formula; symmetry; theory; mass density [g/cm³]; energy relative to competing phases [meV per atom]; cohesive energy (E_coh) [eV per atom]; density of states at the Fermi level [per eV per atom]
CoIrZn2; I4/mmm; DFT-r2SCAN; 12.10; 85; 3.84; 0.38